| crystal | space group | case | functional | remark | result |
|---|---|---|---|---|---|
| amorphous SiO₂ surface at a coverage of 4.1 OH per nm² | - | N atom (in C7H11HfN; bonded to 2 C and Hf; accepting an H bond from O) of the adsorbed product of the step O-H* + O-Hf(C5H5)(NMe2)2* → (O)2Hf(C5H5)(NMe2)* + HNMe2 (earlier: HfCp(NMe2)3 binds at O-H and loses NMe2 as HNMe2), coverage 0.69 per nm² | r2SCAN ΔSCF on r2SCAN+rVV10 geometries | not checked against measurements; one small patch, and a learned potential made the glass; the surface is metastable, as it has a lower form; the product may have lower forms | N 1s binding-energy shift relative to gas-phase HfCp(NMe2)3 (N bonded to 2 C and Hf), averaged over 3 atoms of this kind 1.00 eV; initial-state term of the N 1s BE shift, ref. N bonded to 2 C and Hf in gaseous HfCp(NMe2)3 (average of 3 such atoms) 1.49 eV; screening contribution to the N 1s binding-energy shift relative to N bonded to 2 C and Hf in cyclopentadienyltris(dimethylamido)hafnium vapour, averaged over 3 such atoms -0.49 eV |
| hexagonal BN | - | N_B-C_B associate, at the measured lattice, charge -1, atom: N with 1 C at 1.28 Å and 1 B at 1.44 Å, 1.3 Å from the defect | HSE06 ΔSCF on r2SCAN geometries | such values missed their lab check | N 1s binding energy shift with respect to the pristine bulk -2.22 eV |
| Si3N4 on the polar faces of GaN | - | N atom (bonded to 3 Si at 1.75 to 1.86 Å; 3.3 Å from the defect's centre; 2.8 Å into the amorphous Si3N4 from the interface at the N face (000-1) of GaN) at interstitial H (charge +1; 0.2 Å into the amorphous Si3N4 from the interface at the N face (000-1) of GaN) in a stack | r2SCAN ΔSCF on HSE06 geometries | atoms' shifts narrowly missed their lab check; one small model of the interface; includes this model's interface dipole | N 1s XPS chemical shift relative to the average binding energy inside defect-free GaN 0.93 eV |
| H-terminated Ge(100)-(2×1) (one H per dimer atom) | - | N atom (in C6H18N3Ti; bonded to 2 C and Ti; one of 3 alike) of the adsorbed product of the step Ge-H* + Ti(NMe2)4 → Ge-Ti(NMe2)3* + HNMe2, coverage 0.78 per nm² | r2SCAN ΔSCF on r2SCAN+rVV10 geometries | not checked against measurements; the product may have lower forms | N 1s binding energy shift relative to N bonded to 2 C and Ti in gas-phase TDMAT 0.07 eV; initial-state part of the N 1s shift (relative to N bonded to 2 C and Ti in gaseous Ti(NMe2)4) 1.42 eV; final-state (screening) part of the N 1s shift (relative to N bonded to 2 C and Ti in gaseous Ti(NMe2)4) -1.35 eV |
| hydroxylated (010) surface of β-Ga₂O₃ with OH densities of 5.8 nm⁻² (terminal) and 5.8 nm⁻² (bridging) | - | N atom (in C11H25HfN3; bonded to 2 C and Hf) of reacted HfCp(NMe2)3 (turned into C11H25HfN3 (with H2 from the slab, on O)), coverage 0.73 per nm² | r2SCAN ΔSCF on r2SCAN+rVV10 geometries | not checked against measurements; other products may be lower | N 1s binding-energy shift relative to gas-phase HfCp(NMe2)3 (N bonded to 2 C and Hf), averaged over 3 atoms of this kind 0.18 eV; initial-state term of the N 1s BE shift, ref. N bonded to 2 C and Hf in gaseous HfCp(NMe2)3 (average of 3 such atoms) 0.95 eV; screening contribution to the N 1s binding-energy shift relative to N bonded to 2 C and Hf in cyclopentadienyltris(dimethylamido)hafnium vapour, averaged over 3 such atoms -0.77 eV |
| F-terminated Si(100)-(2×1) (one F per dimer atom) | - | N atom (bonded to 2 C and Hf; N-C 1.45 Å, N-Hf 2.06 Å) of intact adsorbed HfCp(NMe2)3, coverage 0.85 per nm² | r2SCAN ΔSCF on r2SCAN+rVV10 geometries | not checked against measurements; partly dissociated, with a bond stretched by over 18%; at best metastable, as a reacted form is lower | N 1s binding-energy shift relative to gas-phase HfCp(NMe2)3 (N bonded to 2 C and Hf), averaged over 3 atoms of this kind 0.60 eV; initial-state term of the N 1s BE shift, ref. N bonded to 2 C and Hf in gaseous HfCp(NMe2)3 (average of 3 such atoms) 1.58 eV; screening contribution to the N 1s binding-energy shift relative to N bonded to 2 C and Hf in cyclopentadienyltris(dimethylamido)hafnium vapour, averaged over 3 such atoms -0.98 eV |
| AlN(10-10), with one F on each top Al and one H on each top N | - | N atom (bonded to 2 C and Hf; one of 3 alike) of intact adsorbed Hf(NMe2)4, coverage 1.08 per nm² | PBEsol ΔSCF on r2SCAN+rVV10 geometries | not checked against measurements | N 1s binding energy minus that of N bonded to 2 C and one Hf in Hf(NMe2)4 gas 0.61 eV |
| bare Cu(100) | - | N atom (bonded to O, and to 4 Cu of the surface) of intact adsorbed NO, coverage 0.99 per nm² | r2SCAN ΔSCF on r2SCAN+rVV10 geometries | not checked against measurements | XPS chemical shift of N 1s vs. N bonded to 3 H in NH₃(g) (adsorbate-free surface work function added) -1.77 eV; N 1s binding-energy shift excluding final-state relaxation, with the pre-adsorption surface work function added (reference: N bonded to 3 H in gas-phase NH₃) 4.32 eV; final-state (FS) term of the N 1s CLS (ref. N bound to 3 H in NH₃ gas, adsorbate-free surface WF added) -6.09 eV |
| clean m-HfO₂(1̄11) | - | N atom (in C2H6N; bonded to 2 C, and to Hf of the surface) of the adsorbed product of the step ZrCp(NMe2)3 → Zr(C5H5)(NMe2)2* + NMe2*, coverage 0.76 per nm² | r2SCAN ΔSCF on r2SCAN+rVV10 geometries | not checked against measurements; the product may have lower forms | core-electron binding-energy shift, N 1s, relative to N bonded to 2 C and Zr in ZrCp(NMe2)3 gas, averaged over 3 such sites -0.66 eV; initial-state part of the N 1s shift (relative to N bonded to 2 C and Zr in gaseous ZrCp(NMe2)3, a mean over 3 such atoms) 0.20 eV; final-state (screening) part of the N 1s shift (relative to N bonded to 2 C and Zr in gaseous ZrCp(NMe2)3, a mean over 3 such atoms) -0.86 eV |
| gaseous 1,1-dimethylhydrazine (Me2NNH2) | - | N atom (bonded to 2 H and N), isolated molecule | all-electron r2SCAN ΔSCF on r2SCAN+rVV10 geometries | - | N 1s core-level shift with respect to N bound to 3 H atoms in gaseous NH₃ 0.00 eV |
| pristine InP (110) facet | - | N atom (in C6H18N3Sn; bonded to 2 C and Sn, and to In of the surface; one of 2 alike) of reacted Sn(NMe2)4 (split into C6H18N3Sn (on In) and C2H6N (on P)), coverage 0.68 per nm² | PBEsol ΔSCF on r2SCAN+rVV10 geometries | not checked against measurements; other products may be lower | ΔBE(N 1s) relative to N bound to 2 C and Sn in TDMASn vapor -0.42 eV |
| uncovered (110) face of tantalum | - | N atom (bonded to 2 C and Si, and to Ta of the surface; one of 2 alike) of intact adsorbed SiMe2(NMe2)2, coverage 0.81 per nm² | PBEsol ΔSCF on r2SCAN+rVV10 geometries | not checked against measurements; at best metastable, as a reacted form is lower | vacuum-referenced N 1s binding-energy shift (work function of the adsorbate-free surface added) vs. gas-phase SiMe2(NMe2)2 (N bonded to 2 C and Si) 1.14 eV |
| Al₀.₂₅Ga₀.₇₅N grown pseudomorphically on GaN(0001) | - | N atom (bonded to 4 Ga at 1.91 to 1.97 Å; 2.4 Å from the defect's centre; 0.9 Å into the Al0.25Ga0.75N from the interface at the Ga face (0001) of GaN) at interstitial H (charge -1; 2.3 Å into the Al0.25Ga0.75N from the interface at the Ga face (0001) of GaN) in a stack | PBEsol ΔSCF on HSE06 geometries | atoms' shifts narrowly missed their lab check; one small model of the interface; the alloy is an ordered stand-in; includes this model's interface dipole | N 1s XPS chemical shift relative to the average binding energy inside defect-free GaN -0.67 eV; N 1s ΔBE (initial-state part, ref. mean BE inside GaN without the defect) -0.66 eV; N 1s core-level shift due to final-state screening, measured from the interior average of the GaN with the defect absent -0.01 eV |
| polar-oriented Al₀.₂₅Ga₀.₇₅N with Si₃N₄ overlayers | - | N atom (bonded to 2 Si at 1.64 to 1.66 Å with an angle of 152°; 0.0 Å from the defect's centre; 3.5 Å into the amorphous Si3N4 from the interface at the N face (000-1) of Al0.25Ga0.75N) at an N dangling bond (backed by two Si) (charge -1; 3.5 Å into the amorphous Si3N4 from the interface at the N face (000-1) of Al0.25Ga0.75N) in a stack | r2SCAN ΔSCF on HSE06 geometries | atoms' shifts narrowly missed their lab check; one small model of the interface | N 1s BE shift vs. the same atom without the defect -2.58 eV |
| Si₃N₄(0001) (β phase, NH₂: 6.0 nm⁻², NH: 6.0 nm⁻²) | - | N atom (in Cl3H5HfN3Ti; bonded to H, Ti and Hf) of the adsorbed product of the step Hf-N-H* + TiCl4 → Hf-N-TiCl3* + HCl (earlier: HfCl4 binds at N-H and loses Cl as HCl, then NH3 replaces the grafted group's Cl with NH2, releasing HCl (three times)), coverage 0.67 per nm² | PBEsol ΔSCF on r2SCAN+rVV10 geometries | not checked against measurements; the product may have lower forms | N 1s core-level shift with respect to N bound to 3 H atoms in gaseous NH₃ -5.33 eV |
| hydroxylated anatase TiO₂(001) at a terminal OH coverage of 4.7 nm⁻² | - | N atom (in C7H20NSi, which has no bond to the surface; bonded to H, 2 C and Si; donating an H bond to O) of reacted SiMe3(NEt2) (turned into C7H20NSi (with H from the slab, with no bond to the surface)), coverage 0.78 per nm² | r2SCAN ΔSCF on r2SCAN+rVV10 geometries | not checked against measurements; the real surface's full reconstruction is left out; other products may be lower | core-level N 1s binding-energy shift (relative to N bonded to 2 C and Si in gaseous SiMe3(NEt2)) 3.01 eV; initial-state part of the N 1s shift (relative to N bonded to 2 C and Si in gaseous SiMe3(NEt2)) 4.05 eV; final-state (screening) part of the N 1s shift (relative to N bonded to 2 C and Si in gaseous SiMe3(NEt2)) -1.04 eV |
| amorphous InGaZnO₄ surface at a coverage of 6.9 OH per nm² | - | N atom (in C4H12HfN2; bonded to 2 C and Hf) of the adsorbed product of the step O-H* + O-Hf(NMe2)3* → (O)2Hf(NMe2)2* + HNMe2 (earlier: Hf(NMe2)4 binds at O-H and loses NMe2 as HNMe2), coverage 0.86 per nm² | PBEsol ΔSCF on r2SCAN+rVV10 geometries | not checked against measurements; one small patch, and a learned potential made the glass; the surface is metastable, as it has a lower form; the product may have lower forms | N 1s binding energy minus that of N bonded to 2 C and one Hf in Hf(NMe2)4 gas -0.72 eV |
| hydroxylated α-Al₂O₃(0001) (5.1 terminal OH/nm², 5.1 bridging OH/nm²) | - | N atom (in NH4, which has no bond to the surface; bonded to 4 H; donating 5 H bonds to O) of reacted NH3 (turned into NH4 (with H from the slab, with no bond to the surface)), coverage 0.73 per nm² | HSE06 ΔSCF on r2SCAN+rVV10 geometries | not checked against measurements; other products may be lower | N 1s core-level shift with respect to N bound to 3 H atoms in gaseous NH₃ 1.63 eV |
| α-SnO | P4/nmm | N_O-F_O associate, charge 0, atom: N with 4 Sn at 2.16 to 2.20 Å, 1 F at 2.75 Å and 3 O at 2.78 Å, part of the defect | r2SCAN ΔSCF | such values missed their lab check | N 1s XPS chemical shift vs. N on the O site (q = -1) 0.30 eV; initial-state contribution to the N 1s core-level shift relative to substitutional N on the O site in charge state -1 0.33 eV; core-hole screening contribution to the N 1s binding-energy shift with respect to substitutional N_O with charge -1 -0.03 eV |
| amorphous Al₂O₃ sandwiched between TaN(001) electrodes with 4.8 additional O atoms/nm² | - | N atom (bonded to 6 Ta at 2.19 to 2.29 Å; 3.1 Å from the defect's centre; 2.3 Å into the electrode from the electrode's outer plane) at an N vacancy (in the electrode's outer plane) in a stack | LAK ΔSCF on r2SCAN geometries | atoms' shifts narrowly missed their lab check; one small model of the interface; the stack has a lower, rebuilt form | N 1s BE shift vs. the same atom without the defect -0.40 eV |
| GaN | - | Sc_Ga-Ge_Ga associate, charge +1, atom: N with 1 Ge at 1.86 Å, 2 Ga at 1.97 to 1.98 Å and 1 Sc at 2.10 Å, 1.9 Å from the defect | PBEsol ΔSCF on r2SCAN geometries | such values missed their lab check | N 1s binding energy shift with respect to the pristine bulk 0.52 eV |
| Ru(0001), with a full layer of H in fcc hollows | - | N atom (bonded to 3 C and Al) of intact adsorbed AlH3(NMe3), coverage 0.99 per nm² | PBEsol ΔSCF on r2SCAN+rVV10 geometries | not checked against measurements; the hole is probably overscreened in this small cell | core-level N 1s binding-energy shift (relative to N bonded to 3 C and Al in gaseous AlH3(NMe3), after adding the adsorbate-free surface's work function) -0.42 eV |
| clean C54 TiSi₂(001) surface | - | N atom (bonded to 2 C, and to Ti of the surface; one of 2 alike) of intact adsorbed Sn(NMe2)4, coverage 0.64 per nm² | RPBE ΔSCF on r2SCAN+rVV10 geometries | not checked against measurements; the thin slab distorts; the surface is metastable, as it has a lower form; partly dissociated, with a bond stretched by over 18%; at best metastable, as a reacted form is lower | vacuum-referenced N 1s binding-energy shift (using the adsorbate-free surface work function) relative to N bonded to 2 C and Sn in gaseous Sn(NMe2)4 -1.68 eV |
| distorted cubic TaN(100) without adsorbates | - | N atom (bonded to 2 C and Hf, and to Ta of the surface; N-C 1.47 to 1.48 Å, N-Hf 2.13 Å, N-surface Ta 2.37 Å) of intact adsorbed Hf(NEtMe)4, coverage 0.65 per nm² | PBEsol ΔSCF on r2SCAN+rVV10 geometries | not checked against measurements; the thin slab distorts; the surface is metastable, as it has a lower form; the slab is probably too thin, so it may be 0.4 eV off; the hole is probably overscreened in this small cell | core-level N 1s binding-energy shift (relative to N bonded to 2 C and Hf in gaseous Hf(NEtMe)4, after adding the adsorbate-free surface's work function) 0.34 eV |